{"compound": "BaCuZn3", "space_group": "Pm-3m", "method": "MACE-MPA-0 (machine-learned potential)", "isotropic aggregate VP [km/s]": 3.406, "polycrystalline shear wave velocity [km/s]": 1.879, "Debye temperature (elastic) [K]": 219.0}
{"compound": "PuSn3", "space_group": "Pm-3m", "method": "MACE-MPA-0 (machine-learned potential)", "remark": "not the ground state", "isotropic aggregate VP [km/s]": 3.495, "polycrystalline shear wave velocity [km/s]": 1.814, "Debye temperature (elastic) [K]": 205.2}
{"compound": "Fe4 Mn1 Pt3", "space_group": "Pmmm", "method": "r²SCAN", "isotropic aggregate VP [km/s]": 4.542, "polycrystalline shear wave velocity [km/s]": 2.170, "Debye temperature (elastic) [K]": 302.3}
{"compound": "Sc4 Sn1 Te3", "space_group": "Pm-3m", "method": "MACE-MPA-0 (machine-learned potential)", "isotropic aggregate VP [km/s]": 4.325, "polycrystalline shear wave velocity [km/s]": 2.493, "Debye temperature (elastic) [K]": 279.9}
{"compound": "In2Ga2AlSb5", "space_group": "C222", "method": "PET-OMat-S+D3(BJ) (machine-learned potential)", "isotropic aggregate VP [km/s]": 3.798, "polycrystalline shear wave velocity [km/s]": 2.071, "Debye temperature (elastic) [K]": 218.3}
{"compound": "Co2 Mg1 Zr1", "space_group": "Fm-3m", "method": "EAM (force field)", "isotropic aggregate VP [km/s]": 5.642, "polycrystalline shear wave velocity [km/s]": 2.639, "Debye temperature (elastic) [K]": 350.7}
{"compound": "Ba2ScBiO6", "space_group": "Fm-3m", "method": "MACE-MPA-0 (machine-learned potential)", "isotropic aggregate VP [km/s]": 5.628, "polycrystalline shear wave velocity [km/s]": 3.300, "Debye temperature (elastic) [K]": 438.8}
{"compound": "Au2 In3 Zn1", "space_group": "Pn-3m", "system": "using the Au2Al3Zn cell parameters", "method": "MACE-MPA-0 (machine-learned potential)", "isotropic aggregate VP [km/s]": 4.366, "polycrystalline shear wave velocity [km/s]": 1.044, "Debye temperature (elastic) [K]": 133.7}
{"compound": "Al1 Cu1 Pt1 Sc1", "space_group": "F-43m", "method": "MACE-MPA-0 (machine-learned potential)", "isotropic aggregate VP [km/s]": 4.486, "polycrystalline shear wave velocity [km/s]": 2.092, "Debye temperature (elastic) [K]": 280.5}
{"compound": "Al1 Cu1 Zr1", "space_group": "Imma", "method": "HSE06", "isotropic aggregate VP [km/s]": 6.070, "polycrystalline shear wave velocity [km/s]": 3.588, "Debye temperature (elastic) [K]": 465.6}
{"compound": "A15 Fe", "method": "PET-OMat-S (machine-learned potential)", "isotropic aggregate VP [km/s]": 5.348, "polycrystalline shear wave velocity [km/s]": 3.250, "Debye temperature (elastic) [K]": 472.6, "lab value": "Fe (Im-3m): longitudinal speed of sound = 5950 m/s (298 K, electrolytic iron); Fe (cubic): transverse speed of sound = 3.23 km/s (0 K); Fe (phase not stated): Debye temperature = 470 K (low temperature limit)"}
{"compound": "Co1 H6 Na1 Sr1", "space_group": "F-43m", "method": "MACE-MPA-0 (machine-learned potential)", "isotropic aggregate VP [km/s]": 4.943, "polycrystalline shear wave velocity [km/s]": 2.751, "Debye temperature (elastic) [K]": 413.6}